First-principles data

CuBa2TeO6 (I4/mmm, no. 139)
functional: r2SCAN+U
mass density: 6.85 g/cm³
E_compound − E_competing phases: 7 meV/atom

RuNaO3 (Pn-3, no. 201)
functional: r²SCAN
mass density: 4.45 g/cm³
E_compound − E_competing phases: 51 meV/atom
atomisation energy per atom: 4.54 eV atom⁻¹

Gd2KH2Se2 (P63/mmc, no. 194)
functional: r²SCAN
mass density: 5.55 g/cm³
atomisation energy per atom: 4.08 eV atom⁻¹
total DOS at the Fermi energy: 0.277 per eV per atom

NaBeN (P213)
functional: r²SCAN
mass density: 2.66 g/cm³
atomisation energy per atom: 3.75 eV atom⁻¹

Cr4C3 (C2/m, no. 12)
functional: r²SCAN
mass density: 5.90 g/cm³
E_compound − E_competing phases: 50 meV/atom
atomisation energy per atom: 5.21 eV atom⁻¹
total DOS at the Fermi energy: 0.52 per eV per atom

Mo3Ni20B6 (Fm-3m)
functional: GGA-PBEsol
mass density: 8.97 g/cm³
E_compound − E_competing phases: 0 meV/atom
total DOS at the Fermi energy: 0.69 per eV per atom

Hg2Ta3Zr2C4 (P-3m1, no. 164)
functional: r²SCAN
mass density: 12.35 g/cm³
atomisation energy per atom: 6.71 eV atom⁻¹
total DOS at the Fermi energy: 0.255 per eV per atom

Mg3WO6 (Ia-3)
functional: r²SCAN
mass density: 5.45 g/cm³
E_compound − E_competing phases: 44 meV/atom
atomisation energy per atom: 5.75 eV atom⁻¹

IrLa2 (R-3m, no. 166)
functional: r²SCAN
mass density: 7.89 g/cm³
E_compound − E_competing phases: -19 meV/atom
atomisation energy per atom: 5.68 eV atom⁻¹
total DOS at the Fermi energy: 0.93 per eV per atom

Mg2Y (Cmcm, no. 63)
functional: r²SCAN
mass density: 2.98 g/cm³
E_compound − E_competing phases: 24 meV/atom
atomisation energy per atom: 2.61 eV atom⁻¹
total DOS at the Fermi energy: 0.52 per eV per atom

Nb12Sb7Te21 (R3m)
functional: r2SCAN+rVV10
mass density: 8.04 g/cm³
E_compound − E_competing phases: 11 meV/atom
atomisation energy per atom: 4.32 eV atom⁻¹
total DOS at the Fermi energy: 0.16 per eV per atom

Al3In12GdF24 (Fmmm, no. 69)
functional: HSEsol
mass density: 4.54 g/cm³
E_compound − E_competing phases: 162 meV/atom

ordered PtSn0.5Ge0.5 (Pmmn, no. 59)
functional: r²SCAN
mass density: 12.94 g/cm³
E_compound − E_competing phases: 18 meV/atom
atomisation energy per atom: 5.15 eV atom⁻¹
total DOS at the Fermi energy: 0.33 per eV per atom

Cu3O (P-31m, no. 162)
functional: SCAN
mass density: 8.07 g/cm³
total DOS at the Fermi energy: 0.21 per eV per atom

W2Ba3O9 (R-3c, no. 167)
functional: r²SCAN
mass density: 7.35 g/cm³
E_compound − E_competing phases: -2 meV/atom
atomisation energy per atom: 6.30 eV atom⁻¹

GdY17FeGa5O36 (Cm)
functional: r²SCAN
mass density: 5.51 g/cm³
E_compound − E_competing phases: 4 meV/atom
atomisation energy per atom: 6.68 eV atom⁻¹

Sr2FeTiO6 (Fm-3m)
functional: r²SCAN
mass density: 5.37 g/cm³
E_compound − E_competing phases: 38 meV/atom
atomisation energy per atom: 5.83 eV atom⁻¹
total DOS at the Fermi energy: 0.13 per eV per atom

SmN (Fm-3m), no spin
functional: r²SCAN
mass density: 8.46 g/cm³
measured: SmN (cubic, Fm-3m): density = 8.5 g/cm³ (theoretical (fully dense) density)

Sn3Pt11Rh14 (C2/m, no. 12)
functional: r²SCAN
mass density: 15.62 g/cm³
atomisation energy per atom: 5.42 eV atom⁻¹
total DOS at the Fermi energy: 1.235 per eV per atom

LaO (P3m1, no. 156)
functional: r2SCAN+rVV10
mass density: 6.29 g/cm³
atomisation energy per atom: 6.55 eV atom⁻¹
total DOS at the Fermi energy: 0.348 per eV per atom

Sn2Al7Ni8 (P-3m1, no. 164)
functional: r²SCAN
mass density: 6.69 g/cm³
E_compound − E_competing phases: 52 meV/atom
atomisation energy per atom: 4.57 eV atom⁻¹
total DOS at the Fermi energy: 0.32 per eV per atom

MnBe2Y2Si2O10 (P21/c, no. 14)
functional: r2SCAN+U
mass density: 4.35 g/cm³
E_compound − E_competing phases: -18 meV/atom

Mo3Al2C (P4132)
functional: GGA-PBEsol
mass density: 7.41 g/cm³
E_compound − E_competing phases: 53 meV/atom
total DOS at the Fermi energy: 0.64 per eV per atom

La3Pd3Sb4 (I-43d)
functional: r2SCAN+rVV10
mass density: 8.13 g/cm³
E_compound − E_competing phases: 34 meV/atom
atomisation energy per atom: 4.83 eV atom⁻¹
total DOS at the Fermi energy: 0.73 per eV per atom